First-principles data

## monoclinic AgCu5Ni2 (No. 12), (010) in-plane biaxial strain of -2%
hybrid DFT (HSE06) results
density of states within about 0.2 eV of the Fermi level: 0.205 states/eV per atom
spin polarisation near the Fermi level: -4.58 %
largest spin moment on one atom: 0.831 μB